gaseous Hf(OMe)4(thf), name: tetramethoxo(tetrahydrofuran)hafnium / PBE0-D3(BJ)//ωB97X-D3(BJ) (remark: not checked against measurements) / vertical ionization energy: 8.62 eV / first adiabatic ionization energy: 7.81 eV
gaseous Hf(NHMe)(NMe2)3, name: tris(dimethylamido)(methylamido)hafnium / ωB97M-V//ωB97X-D3(BJ) (remark: not checked against measurements) / vertical ionization energy: 7.53 eV / first adiabatic ionization energy: 6.96 eV
gaseous As(iPr)3, name: triisopropylarsine / r²SCAN-D4//ωB97X-D3(BJ) (remark: this method's mean absolute error is over its lab check's limit) / vertical ionization energy: 7.80 eV
gaseous Al(NMe2)3, name: tris(dimethylamido)aluminium / CCSD(T)//ωB97X-D3(BJ) / vertical ionization energy: 7.97 eV
gaseous WO2(OMe)2, name: dimethoxodioxotungsten / CCSD(T)//ωB97X-D3(BJ) (remark: not checked against measurements) / vertical ionization energy: 10.75 eV / first adiabatic ionization energy: 10.15 eV / adiabatic electron affinity (AEA): 0.85 eV / vertical electron detachment energy of the anion: 2.02 eV
gaseous Sc(NMe2)2(OH), name: bis(dimethylamido)(hydroxo)scandium / CCSD(T)//ωB97X-D3(BJ) (remark: not checked against measurements) / vertical ionization energy: 7.82 eV / first adiabatic ionization energy: 7.27 eV / adiabatic electron affinity (AEA): 0.28 eV / vertical electron detachment energy of the anion: 0.57 eV
gaseous B(iPr)3, name: triisopropylborane / B2GP-PLYP-D3(BJ)//ωB97X-D3(BJ) / vertical ionization energy: 9.42 eV / first adiabatic ionization energy: 8.58 eV
gaseous Sc(OAc)3, name: tris(acetato)scandium / r²SCAN-D4//ωB97X-D3(BJ) (remark: not checked against measurements) / vertical ionization energy: 9.56 eV / adiabatic IE with rearrangement upon ionization: 9.41 eV
gaseous Mg(tBu)2, name: bis(tert-butyl)magnesium / PBE0-D3(BJ)//ωB97X-D3(BJ) (remark: not checked against measurements) / vertical ionization energy: 6.96 eV / first adiabatic ionization energy: 6.56 eV / adiabatic electron affinity (AEA): 0.52 eV / vertical electron detachment energy of the anion: 0.88 eV
gaseous Ta(SiH3)Cl4, name: tetrachloro(silyl)tantalum / CCSD(T)//ωB97X-D3(BJ) (remark: not checked against measurements) / vertical ionization energy: 9.58 eV / adiabatic IE with rearrangement upon ionization: 8.03 eV / E(neutral) − E(anion) with both at the neutral equilibrium geometry: 1.92 eV / adiabatic electron affinity (AEA): 2.40 eV / vertical electron detachment energy of the anion: 2.78 eV
gaseous MnCl(CO)3, name: tricarbonylchloromanganese / CCSD(T)//ωB97X-D3(BJ) (remark: not checked against measurements) / vertical ionization energy: 9.49 eV
gaseous Cr(CO)5(PF3), name: pentacarbonyl(trifluorophosphine)chromium / r²SCAN-D4//ωB97X-D3(BJ) (remark: not checked against measurements; the double hybrid and the other functionals disagree) / vertical ionization energy: 8.89 eV / first adiabatic ionization energy: 8.56 eV
gaseous ScCl2(OSiMe3), name: dichloro(trimethylsiloxo)scandium / CCSD(T)//ωB97X-D3(BJ) (remark: not checked against measurements) / vertical ionization energy: 10.58 eV / first adiabatic ionization energy: 9.43 eV / E(neutral) − E(anion) with both at the neutral equilibrium geometry: 1.03 eV / adiabatic electron affinity (AEA): 1.31 eV / vertical electron detachment energy of the anion: 1.64 eV
gaseous PtCl2(cod), name: dichloro(1,5-cyclooctadiene)platinum / ωB97M-V//ωB97X-D3(BJ) (remark: not checked against measurements) / vertical ionization energy: 9.01 eV / first adiabatic ionization energy: 8.85 eV / E(neutral) − E(anion) with both at the neutral equilibrium geometry: 0.38 eV / adiabatic electron affinity (AEA): 1.22 eV / vertical electron detachment energy of the anion: 1.98 eV
gaseous Mg(EtCp)(NH2), name: amido(ethylcyclopentadienyl)magnesium / CCSD(T)//ωB97X-D3(BJ) (remark: not checked against measurements) / vertical ionization energy: 8.25 eV / first adiabatic ionization energy: 8.04 eV
gaseous WO2(NEt2)2, name: bis(diethylamido)dioxotungsten / PBE0-D3(BJ)//ωB97X-D3(BJ) (remark: not checked against measurements) / vertical ionization energy: 7.88 eV / first adiabatic ionization energy: 7.74 eV / adiabatic electron affinity (AEA): 0.46 eV / vertical electron detachment energy of the anion: 1.51 eV